Computed values

amorphous SiO2 with 4.1 OH per nm², reaction MoCl5 → MoCl4* + Cl*, 1.45 nm² cell, gas at 10 Pa / transition-state theory on HSE06-D3(BJ)//r2SCAN+rVV10 (remark: r2SCAN+rVV10 missed its lab check on sticking probabilities; one patch of a glass that a learned potential made; the slab has a lower form; with estimated vibrations) / log10 of the rate constant from the adsorbed state in s⁻¹ at 250 °C -16.2
low-density a-InGaZnO₄ (ρ = 5.24 g/cm³), O atom (bonded to 2 Ga and 1 Zn; 2.81 Å from the defect) at an O vacancy holding one H (charge -1; as H on metal; the missing O was bonded to 2 Ga and 1 Zn; nearest metals Ga at 2.0 Å, Ga at 2.2 Å, In at 2.6 Å, Zn at 2.6 Å and Ga at 3.3 Å) / DFT-r2SCAN (remark: such values missed their lab check; a learned potential made the glass; it may ionize in a larger cell; metals trap two of the electrons, and in HSE06 such forms are almost never as stable as charge +1) / ¹⁷O QCC (C_Q) 5.57 MHz / asymmetry parameter η of the electric field gradient tensor 0.47
MoCl₅* → MoCl₄* + Cl* on Mo(110) precovered with 10.7 H/nm², 1.12 nm² surface supercell / optB88-vdW//rev-vdW-DF2 (remark: the same calculation in rev-vdW-DF2 missed its lab check on clean surfaces' barriers; the layer rearranges into a higher form than its reference, and a lower one may exist; an adsorbed state may be short-lived; it may split as it lands; a ligand has nearly left the adsorbed molecule; the saddle has no imaginary mode on a rigid slab) / activation energy from the adsorbed reactant 0.02 eV
Σ5 (110)/(7-10)[001] asymmetric tilt grain boundary in fcc Al / PBEsol + Landauer transport (remark: the same calculation in r2SCAN missed its lab check) / RA product 0.396 fΩ m² / average probability that an electron coming from the (110) grain is reflected 35.3 % / average probability that an electron coming from the (71̄0) grain is reflected 38.9 % / Landauer conductance per unit area 0.9377 ×10¹⁵ S/m²
beta-gallium oxide [C2/m], N replacing O, on O bonded to 3 Ga at 1.87 Å on average, magnetization 0 μB per cell at charge +1 and 1 μB per cell at charge 0 / DD-r2SCAN (remark: a lower electronic state was found; from an extrapolated curve; such barriers missed their lab check, and real ones can be far lower) / classical barrier for electron capture at charge state +1 (configuration-coordinate diagram) 0.07 eV / Marcus barrier for conduction-band electron capture by the +1 charge state 0.00 eV
clean (1̄11) face of ZrO₂ in the monoclinic phase, B atom (in B2H6; bonded to 3 H, and to O of the surface) of reacted B2H6 (rearranged), 0.75 nm⁻² coverage / r2SCAN+rVV10 (remark: other products may be lower) / d_min(B–H) 1.19 Å / longest B-H bond distance 1.43 Å / B–O bond length to the surface 1.39 Å / vertical distance above the highest heavy atom of the adsorbate-free surface 1.3 Å
a single Sb adatom on Cu(111) / RPBE (remark: the same calculation in r2SCAN+rVV10 missed its lab check on barriers) / surface migration energy by the hopping mechanism, easiest direction 0.040 eV
Si(100)-(2×1) slab with one OH at the same end of every dimer in a row and one H at the opposite end, O atom (in a molecule with no bond to the surface; bonded to H and C; donating an H bond to O) of intact adsorbed HCOOH, 0.85 nm⁻² coverage / HSE06 ΔSCF on r2SCAN+rVV10 geometries (remark: at best metastable, as a reacted form is lower; less sure, as electrons probably drifted into a level that the hole pulls down) / O 1s XPS binding energy referred to the vacuum level of the surface before adsorption and calibrated to a single measured peak 538.37 eV
C49 titanium disilicide / r2SCAN + spin-orbit coupling (remark: not checked against measurements) / AFS (sum of spin-up and spin-down) 13.4 Å⁻² / mean Fermi velocity vF 5.10 ×10⁵ m/s / N(EF) 0.249 states/(eV atom)
gas-phase reaction SeI2 → SeI + I / a collision-limit estimate on ωB97M-V//PBE0-D3(BJ) (remark: not checked against measurements; spin-orbit coupling is treated only roughly) / common logarithm of an upper bound on the high-pressure-limit rate constant in s⁻¹ at 200 °C 1.0 / common logarithm of an upper bound on the high-pressure-limit rate constant in s⁻¹ at 300 °C 3.6 / common logarithm of an upper bound on the high-pressure-limit rate constant in s⁻¹ at 400 °C 5.3
reaction Al(EtCp)(CH3)2* → Al(EtCp)(CH3)* + CH3* on Al/Ir-terminated IrAl(110) / harmonic transition-state theory on rev-vdW-DF2 (remark: this method missed its lab check on barriers) / log10(k1/s⁻¹), forward step, T = 200 °C 10.1 / log10(k1/s⁻¹), forward step, T = 300 °C 10.6 / log10(k1/s⁻¹), forward step, T = 400 °C 11.0 / log10 of the reverse rate constant in s⁻¹ at 300 °C, per site at unit coverages 6.5 / log₁₀ of the surface reaction probability per collision from the gas phase at 300 °C 0.0
Al2O3 [R-3c], corundum-type structure, in uniaxial strain normal to (10-10), lateral lattice held / DFT-PBEsol (remark: not checked against measurements) / σ_ideal (uniaxial strain, first true-stress peak) 36.8 GPa / ε_eng at peak tensile stress 13.8 %
one Ga atom on a free-standing pristine PtS₂ monolayer with the octahedral 1T structure / HSE06+rVV10 on r2SCAN+rVV10 geometries (remark: not checked against measurements; a trap on the path costs more to leave) / cross-layer diffusion barrier starting at the landing site 2.39 eV
reaction MoF₅* + Si* → MoF₄* + SiF* on Si-terminated tetragonal MoSi₂(112) / rev-vdW-DF2 (remark: this method puts whole depositions too far uphill; the surface itself rearranges) / reaction energy at infinite separation of the adsorbed species -0.33 eV
Mn substituting for Cu at the (211) twin boundary in θ-CuAl2, most stable site, one solute atom per 0.74 nm² / DFT-r2SCAN / solute-to-nearest-Cu distance for the Mn solute 2.40 Å / solute-to-nearest-Al distance for the Mn solute 2.47 Å / magnetic moment of the Mn solute (Hirshfeld) 2.74 μB / Voronoi volume VV of solute Mn 12.9 Å3
the reaction Ta(CH3CH(CH2)CH3)F4* → Ta(CH3C(CH2)CH3)F4* + H* on Al-terminated Al3Ta(110) / r2SCAN+rVV10//rev-vdW-DF2 (remark: the same calculation in rev-vdW-DF2 missed its lab check; the barrier may be too low, as DFT didn't follow the whole path) / activation energy from the adsorbed reactant 0.55 eV
(011̄2) facet of InF₃, ligand transfer F* + SiCl4 → Cl* + SiFCl3, which hands Cl to a top In atom (originally bonded to 6 F), surface unit cell of 1.17 nm² / HSE06-D3(BJ)//r2SCAN+rVV10 (remark: not checked against measurements) / binding energy of the reactant on the surface before reaction (negative if bound) -0.47 eV / reaction energy ΔE = E(separated products) − E(separated reactants) -0.88 eV / E(adsorbed products) − E(separated reactants) -1.09 eV / ΔE_des of the gaseous product 0.21 eV
[Pb(NH₃)₆]²⁺(aq), distorted pentagonal pyramidal, singlet / ωB97M-V/SMD//B3LYP-D4 with no outer waters / IAO-derived charge on the lead atom 1.11 e / mean IAO partial charge per coordinated ammonia molecule 0.15 e / IAO partial charge of the most positively charged hydrogen atom 0.334 e
BN adsorbed on the (111) facet of NiSi₂ with Si as the terminating layer / rev-vdW-DF2 / net Bader charge of the adsorbate -1.40 e / ΔΦ (after minus before adsorption) at one adsorbate per 1.15 nm² 0.13 eV / highest adsorbate normal-mode frequency (harmonic approximation) 1536 cm^-1
a bilayer of WSSe (S-W-Se from the bottom) on MoSSe (S-Mo-Se from the bottom) in AbA BcB stacking, sites lettered from the bottom, anions in capitals, strained to a common lattice / DFT (LDA) (remark: not checked against measurements) / van der Waals gap (distance between facing atomic planes) 2.963 Å / dipole potential step (upper vacuum relative to lower vacuum) 1273.8 mV / interlayer shear mode frequency in the rigid-layer approximation 21.3 cm^-1 / interlayer breathing frequency ωLB in the rigid-layer model 30.8 cm^-1
the reaction Ru(C2H5)Cp(CO)2* + O* → Ru(C2H5)(CO)2* + cyclo[CH(O)CHCHCHCH]* on Ru(10-15) / harmonic transition-state theory on RPBE//rev-vdW-DF2 (remark: the saddle is only one stage's, and another may be higher; DFT didn't follow the whole path; the saddle is mainly another motion than the bond's breaking) / log10 of the forward rate coefficient in s⁻¹ per surface site at 200 °C, for unit coverages of the reactants -10.7 / log10 of the forward rate coefficient in s⁻¹ per surface site at 300 °C, for unit coverages of the reactants -6.6 / log10 of the forward rate coefficient in s⁻¹ per surface site at 400 °C, for unit coverages of the reactants -3.7 / log10 of the reverse rate constant in s⁻¹ at 300 °C, per site at unit coverages -12.2
tungsten disilicide (WSi₂) [I4/mmm], off-center substitutional H at the W site / LAK + defect scattering theory (remark: not checked against measurements; only the initial slope, as a whole at.% may add far less; spin-orbit coupling would change it) / orientationally averaged specific residual resistivity (dilute limit) 56.8 μΩ cm per at.%
interstitial H near the a-Al₂O₃/a-In₃GaZn₂O₈ interface, depth of 2.3 Å in amorphous Al₂O₃ from interface 1, 1 O neighbor(s) in charge state +1, 1 Ga and 1 In neighbor(s) in charge state -1 / TASK (remark: one site in one model; shallow levels aren't counted) / stable charge q between the valence and conduction band edges of a-In₃GaZn₂O₈ 1 e
anatase TiO2 with 2 In for Ti and 2 interstitial Li in 8 formula units, lowest arrangement found, stress-free, space group P1, the ideal anatase cell's axes a ≤ b, single domain at 0 K and fixed strain / r2SCAN+rVV10 with PBEsol's Born charges and ε∞ (remark: this method missed its lab check) / secant permittivity along a between ±1 MV/cm 36.6 / induced dipole moment per unit volume along a at 1 MV/cm (stiffer bias polarity) 3.13 μC cm⁻² / dielectric energy density under 1 MV/cm applied in the less polarizable sense along a 1.56 J/cm³ / induced polarization along the a axis at 1 MV/cm for the softer field polarity 3.18 μC cm⁻² / volumetric energy density on charging to 1 MV cm⁻¹ in the dielectrically softer sense along a 1.58 J/cm³